Computed values

[r2SCAN with semicore states] amorphous InGaZnO4 of low density (5.53 g/cm³), Zn atom (bonded to 4 O at 1.93 to 2.05 Å), defect-free, quenched sample 5 (remark: such values missed their lab check; a learned potential made the glass): QCC C_Q for Zn-67 = 20.5 MHz